{"compound": "CrTi2NbN4 (chromium titanium niobium nitride)", "space_group": "P2/m, monoclinic", "system": "Mo substituting for Nb (MoNb), site fraction 1/4", "method": "HLE17", "density of states within about 0.4 eV of the Fermi level [states/eV per atom]": 0.552, "spin polarisation near the Fermi level [%]": 16.45, "net spin moment of the cell [μB]": 9.88, "largest spin moment on one atom [μB]": 3.014}
{"compound": "intermetallic Ni3Ga7", "space_group": "Im-3m, cubic", "method": "DFT-LDA", "density of states within about 0.4 eV of the Fermi level [states/eV per atom]": 0.265}
{"compound": "L12 CrPt3", "system": "Nb substituting for Pt (NbPt), site fraction 1/24", "method": "HSE", "density of states within about 0.4 eV of the Fermi level [states/eV per atom]": 0.536, "spin polarisation near the Fermi level [%]": 22.01, "net spin moment of the cell [μB]": 29.13, "largest spin moment on one atom [μB]": 3.409}
{"compound": "Sr2RhPtN (strontium rhodium platinum nitride)", "space_group": "P4/mmm, tetragonal", "system": "O substituting for N (ON), 25% O-doped", "method": "r²SCAN", "density of states within about 0.4 eV of the Fermi level [states/eV per atom]": 0.315}
{"compound": "intermetallic RhPt5", "space_group": "P4/mmm, tetragonal", "system": "Pd substituting for Pt (PdPt) (site 3 of 3), site fraction 1/45", "method": "r²SCAN", "density of states within about 0.4 eV of the Fermi level [states/eV per atom]": 1.469}
{"compound": "intermetallic CaAg3Ga2", "space_group": "P6/mmm, hexagonal", "system": "Si substituting for Ga (SiGa), site fraction 1/12", "method": "DFT-LDA", "density of states within about 0.4 eV of the Fermi level [states/eV per atom]": 0.404}
{"compound": "AgCu5P (silver copper phosphide)", "space_group": "P4/mmm, tetragonal", "system": "neutral antisite Ag on the Cu sublattice (AgCu) (12-fold site), supercell of 28 atoms", "method": "HSE", "density of states within about 0.4 eV of the Fermi level [states/eV per atom]": 0.238}
{"compound": "intermetallic IrCu7", "space_group": "Fm-3m, cubic", "method": "r²SCAN", "density of states within about 0.4 eV of the Fermi level [states/eV per atom]": 0.481}
{"compound": "Sc3Te4 (scandium telluride)", "space_group": "P-1, triclinic", "system": "Se substituting for Te (SeTe) (4-fold site), site fraction 1/20", "method": "GGA-PBEsol", "density of states within about 0.4 eV of the Fermi level [states/eV per atom]": 0.462}
{"compound": "TaMoN (tantalum molybdenum nitride)", "space_group": "P4/nmm, tetragonal", "system": "La substituting for Ta (LaTa), 25% La-doped", "method": "r²SCAN", "density of states within about 0.4 eV of the Fermi level [states/eV per atom]": 0.326}
{"compound": "Ti2Ir2In", "space_group": "P4/mbm", "method": "HISS", "density of states within about 0.4 eV of the Fermi level [states/eV per atom]": 0.477}
{"compound": "intermetallic YAg8Al4", "space_group": "C2/m, monoclinic", "system": "Cu substituting for Ag (CuAg) (12-fold site), site fraction 1/16", "method": "r²SCAN", "density of states within about 0.4 eV of the Fermi level [states/eV per atom]": 0.317}
{"compound": "Ti10Si7", "space_group": "P-31m", "system": "neutral Ti vacancy (site 2 of 3), 34-atom cell", "method": "HSE", "density of states within about 0.4 eV of the Fermi level [states/eV per atom]": 0.528}
{"compound": "HfTiPd4", "space_group": "Cmmm", "method": "LAK", "density of states within about 0.4 eV of the Fermi level [states/eV per atom]": 0.550}
{"compound": "intermetallic PtPdAg14", "space_group": "Amm2, orthorhombic", "method": "r2SCAN+SOC", "density of states within about 0.4 eV of the Fermi level [states/eV per atom]": 0.301}
{"compound": "intermetallic MoCo2Al", "space_group": "P4/mmm, tetragonal", "system": "neutral C interstitial defect (C_i), supercell of 32 atoms", "method": "r2SCAN+rVV10", "density of states within about 0.4 eV of the Fermi level [states/eV per atom]": 0.599}
{"compound": "Ti5B6", "space_group": "Cmmm", "system": "W substituting for Ti (site 3 of 3), 1 in 20", "method": "r²SCAN", "remark": "doubtful: the average over energy may be far from the value at the Fermi level itself, and can even change the other way", "density of states within about 0.4 eV of the Fermi level [states/eV per atom]": 0.392}
{"compound": "intermetallic TiCuAl6", "space_group": "P4/mmm, tetragonal", "system": "Mg substituting for Ti (MgTi), site fraction 1/4", "method": "BLYP", "density of states within about 0.4 eV of the Fermi level [states/eV per atom]": 0.452}
{"compound": "Hf2TiCu4Si4", "space_group": "C2/m", "system": "neutral Cu vacancy, 33-atom cell", "method": "r²SCAN", "density of states within about 0.4 eV of the Fermi level [states/eV per atom]": 0.406}
{"compound": "Ag2In", "space_group": "Pnma", "method": "BEEF-vdW", "density of states within about 0.4 eV of the Fermi level [states/eV per atom]": 0.297}
{"compound": "eta-carbide-type Ti3Cu3O", "system": "S substituting for O (SO), site fraction 1/4", "method": "DFT-LDA", "remark": "doubtful: the average over energy may be far from the value at the Fermi level itself, and can even change the other way", "density of states within about 0.4 eV of the Fermi level [states/eV per atom]": 0.938}
{"compound": "intermetallic BaMgAg", "space_group": "P4/nmm, tetragonal", "method": "HSE12s", "density of states within about 0.4 eV of the Fermi level [states/eV per atom]": 0.665}
{"compound": "TaNbWMo", "space_group": "Cmm2", "system": "Zr substituting for Ta, 1 in 9", "method": "GGA-PBEsol", "remark": "doubtful", "density of states within about 0.4 eV of the Fermi level [states/eV per atom]": 0.726}
{"compound": "L12 TiPt3", "space_group": "Pm-3m, cubic", "system": "Li substituting for Pt (LiPt), site fraction 1/24", "method": "GGA-PBEsol", "density of states within about 0.4 eV of the Fermi level [states/eV per atom]": 0.828}
{"compound": "D022 niobium trialuminide", "space_group": "I4/mmm, tetragonal", "system": "Cd substituting for Nb (CdNb), 20% Cd-doped", "method": "GGA-PBEsol", "density of states within about 0.4 eV of the Fermi level [states/eV per atom]": 0.344}
{"compound": "intermetallic LaRhPdGa2", "space_group": "I-4m2, tetragonal", "system": "Li substituting for Pd (LiPd), site fraction 1/5", "method": "HSE", "density of states within about 0.4 eV of the Fermi level [states/eV per atom]": 0.502}
{"compound": "intermetallic Pd2AuZn", "space_group": "P4/mmm, tetragonal", "method": "HSE", "density of states within about 0.4 eV of the Fermi level [states/eV per atom]": 0.258, "shear modulus (Hill average) [GPa]": 43.89, "Young's modulus (Hill average) [GPa]": 120.0, "elastic constant C11 [GPa]": 208.3, "elastic constant C12 [GPa]": 92.86, "elastic constant C13 [GPa]": 145.2}
{"compound": "intermetallic MoCo6Al", "space_group": "P-6m2, hexagonal", "method": "r²SCAN", "remark": "doubtful", "density of states within about 0.4 eV of the Fermi level [states/eV per atom]": 0.890, "spin polarisation near the Fermi level [%]": -46.32, "largest spin moment on one atom [μB]": 1.321}
{"compound": "intermetallic V4CrRh", "space_group": "P2/m, monoclinic", "method": "OFR2", "density of states within about 0.4 eV of the Fermi level [states/eV per atom]": 0.735}
{"compound": "intermetallic NiAg3In6", "space_group": "P3m1, trigonal", "method": "GGA-PBEsol", "density of states within about 0.4 eV of the Fermi level [states/eV per atom]": 0.357}
{"compound": "D03-ordered triiron aluminide", "system": "Cu substituting for Fe (CuFe) (next to 8 Fe), site fraction 1/24", "method": "GGA-PBEsol", "density of states within about 0.4 eV of the Fermi level [states/eV per atom]": 0.966, "spin polarisation near the Fermi level [%]": -25.77, "net spin moment of the cell [μB]": 44.12, "largest spin moment on one atom [μB]": 2.386}
{"compound": "VMo2CrN4", "space_group": "P3m1", "method": "r²SCAN", "density of states within about 0.4 eV of the Fermi level [states/eV per atom]": 0.403}